Calculated properties

Y$_{2}$CI$_{2}$ (P$\bar{3}$m1), 2D sheet, 1 ML by rVV10 => theoretical direct band gap 0.890 eV
HfZr$_{3}$Pt$_{4}$Ga$_{2}$Bi$_{2}$ (C2) by DFT (r2SCAN) => atomic volume 21 Å³ per atom
Zr$_{4}$GaN$_{2}$S (P$\bar{6}$m2), point defect Bi$_{Zr}$ (site 2 of 2), substituted fraction x = 1/16 by HSEsol => density of states N(E) averaged over approximately E$_{F}$ ± 0.4 eV 0.300 states/eV per atom
Y$_{2}$InAlN$_{4}$ (Pm) by HSEsol => theoretical largest spacing between adjacent energy levels near the Fermi level 1.946 eV, theoretical occupied-unoccupied gap 1.946 eV